Simulation summary

the reaction Mo(CH2CHCH2)* + O* → Mo(CH2CCH2)* + OH* on Mo(321) | harmonic transition-state theory on optB88-vdW//rev-vdW-DF2 (remark: the same calculation in rev-vdW-DF2 missed its lab check on barriers) | log10 of the forward rate constant in site⁻¹ s⁻¹ at 200 °C and unit coverages -2.4 | log10 of the forward rate constant in site⁻¹ s⁻¹ at 300 °C and unit coverages 0.3 | log10 of the forward rate constant in site⁻¹ s⁻¹ at 400 °C and unit coverages 2.2 | log10(k_rev/s⁻¹) at 300 °C, per site at unit coverages 5.2
reaction ring-C6* → chain-C6* on Al/Co-terminated CoAl(110), chain-C6: a chain of bare carbon atoms, ring-C6: a ring of bare carbon atoms | harmonic transition-state theory on optB88-vdW//rev-vdW-DF2 (remark: the same calculation in rev-vdW-DF2 missed its lab check on barriers) | 200 °C forward rate constant, log10(k/s⁻¹) 7.1 | 300 °C forward rate constant, log10(k/s⁻¹) 8.2 | 400 °C forward rate constant, log10(k/s⁻¹) 9.0 | log10 kr (s⁻¹) for the reverse reaction at 300 °C -10.0
SiCl2OCH(CH3)2* → SiClOCH(CH3)2* + Cl* on the Si-terminated C54-TiSi2(111) surface | harmonic transition-state theory on RPBE//rev-vdW-DF2 | 200 °C forward rate constant, log10(k/s⁻¹) 8.8 | 300 °C forward rate constant, log10(k/s⁻¹) 9.5 | 400 °C forward rate constant, log10(k/s⁻¹) 10.0 | log10(k_rev/s⁻¹) at 300 °C, per site at unit coverages 10.3
reaction MoCp2(NH)* + H* → MoCp(NH)* + CpH* on Mo/N-terminated β-Mo2N(001) | harmonic transition-state theory on RPBE//rev-vdW-DF2 (remark: the program warned about an electronic state; a lower path, on which other bonds change too, may exist) | log10 of the forward rate constant in site⁻¹ s⁻¹ at 200 °C and unit coverages -0.5 | log10 of the forward rate constant in site⁻¹ s⁻¹ at 300 °C and unit coverages 2.1 | log10 of the forward rate constant in site⁻¹ s⁻¹ at 400 °C and unit coverages 3.9
step in which adsorbed CH3C(O)CHCHCHCH and adsorbed O react to give adsorbed CH3C(O)CHCCHCH and adsorbed OH on Ir(111) | harmonic transition-state theory on r2SCAN+rVV10//rev-vdW-DF2 (remark: the same calculation in rev-vdW-DF2 missed its lab check on barriers) | log10 of the forward rate constant in site⁻¹ s⁻¹ at 200 °C and unit coverages -2.2 | log10 of the forward rate constant in site⁻¹ s⁻¹ at 300 °C and unit coverages 0.5 | log10 of the forward rate constant in site⁻¹ s⁻¹ at 400 °C and unit coverages 2.5 | log10(k_rev/s⁻¹) at 300 °C, per site at unit coverages -1.1
the reaction CH3NCNCH2* → CH3NCN* + CH2* on Si-terminated CoSi2(111) | harmonic transition-state theory on rev-vdW-DF2 (remark: this method missed its lab check on barriers) | 200 °C forward rate constant, log10(k/s⁻¹) 3.3 | 300 °C forward rate constant, log10(k/s⁻¹) 5.1 | 400 °C forward rate constant, log10(k/s⁻¹) 6.3 | log10(k_rev/s⁻¹) at 300 °C, per site at unit coverages 2.8
AlCl(ad) + H(ad) → Al(ad) + HCl(ad) on Al/Ir-terminated IrAl(110) | harmonic transition-state theory on optB88-vdW//rev-vdW-DF2 (remark: the same calculation in rev-vdW-DF2 missed its lab check on barriers) | log10 of the forward rate constant in site⁻¹ s⁻¹ at 200 °C and unit coverages -12.9 | log10 of the forward rate constant in site⁻¹ s⁻¹ at 300 °C and unit coverages -8.5 | log10 of the forward rate constant in site⁻¹ s⁻¹ at 400 °C and unit coverages -5.3 | log10(k_rev/s⁻¹) at 300 °C, per site at unit coverages 12.1
the reaction Al(CH3)2Cl* → Al(CH3)2* + Cl* on Al-terminated Al3Ti(110) | harmonic transition-state theory on rev-vdW-DF2 (remark: this method missed its lab check on barriers; an adsorbate has partly split; only an estimate, as no saddle converged) | 200 °C forward rate constant, log10(k/s⁻¹) 13.0 | 300 °C forward rate constant, log10(k/s⁻¹) 12.9 | 400 °C forward rate constant, log10(k/s⁻¹) 12.8
loss of one H atom from adsorbed CH2CCHCH to the Ru(10-15) surface, leaving CHCHCCH* and H* | harmonic transition-state theory on RPBE//rev-vdW-DF2 | 200 °C forward rate constant, log10(k/s⁻¹) 8.0 | 300 °C forward rate constant, log10(k/s⁻¹) 8.9 | 400 °C forward rate constant, log10(k/s⁻¹) 9.5 | log10(k_rev/s⁻¹) at 300 °C, per site at unit coverages 5.8
cleavage of iodine from surface-bound AlBrI3, with AlBrI2 and I both staying adsorbed, on Al3Ta(110) terminated by aluminum | harmonic transition-state theory on RPBE//rev-vdW-DF2 (remark: a bond is so stretched that an adsorbate may be little more than its pieces; an earlier saddle may be higher) | 200 °C forward rate constant, log10(k/s⁻¹) 11.7 | 300 °C forward rate constant, log10(k/s⁻¹) 11.8 | 400 °C forward rate constant, log10(k/s⁻¹) 11.8
SiCl2F(ads) → SiCl2(ads) + F(ads) on hexagonal MoSi2(10-11) (Si termination) | harmonic transition-state theory on r2SCAN+rVV10//rev-vdW-DF2 (remark: the same calculation in rev-vdW-DF2 missed its lab check on barriers) | 200 °C forward rate constant, log10(k/s⁻¹) 12.1 | 300 °C forward rate constant, log10(k/s⁻¹) 12.1 | 400 °C forward rate constant, log10(k/s⁻¹) 12.2 | log10(k_rev/s⁻¹) at 300 °C, per site at unit coverages 9.7
surface reaction CH4(a) → CH3(a) + H(a) on the Si termination of TiSi(210) (unit cell axes b < c < a) | harmonic transition-state theory on r2SCAN+rVV10//rev-vdW-DF2 (remark: the same calculation in rev-vdW-DF2 missed its lab check on barriers) | 200 °C forward rate constant, log10(k/s⁻¹) 0.8 | 300 °C forward rate constant, log10(k/s⁻¹) 2.7 | 400 °C forward rate constant, log10(k/s⁻¹) 4.1 | log10(k_rev/s⁻¹) at 300 °C, per site at unit coverages 7.4 | log10 of the reaction probability per incident gas molecule at 300 °C -9.2
CH3CCH* → CH3CC* + H* step on the Si-terminated IrSi(011) slab (axes b < a < c) | harmonic transition-state theory on rev-vdW-DF2 (remark: this method missed its lab check on barriers) | 200 °C forward rate constant, log10(k/s⁻¹) 1.5 | 300 °C forward rate constant, log10(k/s⁻¹) 3.6 | 400 °C forward rate constant, log10(k/s⁻¹) 5.0 | log10(k_rev/s⁻¹) at 300 °C, per site at unit coverages 6.6 | log10 of the reaction probability per incident gas molecule at 300 °C 0.0
CH3OH(a) → CH3O(a) + H(a) on the Al-terminated (001) face of θ-CuAl2 | harmonic transition-state theory on RPBE//rev-vdW-DF2 | 200 °C forward rate constant, log10(k/s⁻¹) 10.4 | 300 °C forward rate constant, log10(k/s⁻¹) 10.9 | 400 °C forward rate constant, log10(k/s⁻¹) 11.2 | log10(k_rev/s⁻¹) at 300 °C, per site at unit coverages 2.8 | log10 of the reaction probability per incident gas molecule at 300 °C -2.9
the reaction CH3CH2CH2* → CH3CHCH2* + H* on Co/Si-terminated CoSi(100) | harmonic transition-state theory on optB88-vdW//rev-vdW-DF2 (remark: the same calculation in rev-vdW-DF2 missed its lab check on barriers) | 200 °C forward rate constant, log10(k/s⁻¹) 5.9 | 300 °C forward rate constant, log10(k/s⁻¹) 7.2 | 400 °C forward rate constant, log10(k/s⁻¹) 8.1 | log10(k_rev/s⁻¹) at 300 °C, per site at unit coverages 7.5
C2H2(ads) → 2 CH(ads) on Rh(111) with 11.9 preadsorbed O atoms per nm², A = 1.01 nm² | harmonic transition-state theory on RPBE//rev-vdW-DF2 (remark: the layer rearranges into a higher form than its reference, and a lower one may exist) | 200 °C forward rate constant, log10(k/s⁻¹) -3.6 | 300 °C forward rate constant, log10(k/s⁻¹) -0.7 | 400 °C forward rate constant, log10(k/s⁻¹) 1.4 | log10(k_rev/s⁻¹) at 300 °C, per site at unit coverages -2.0